With DFT (r2SCAN), we obtain for near-interface V_O, a-Al2O3 on bixbyite In2O3(001) (7.3 Å into the bixbyite In2O3 from interface 1, at a site bonded to 4 In) (remark: one site in one model; shallow levels aren't counted) a stable charge across the gap of bixbyite In2O3 of 2 e.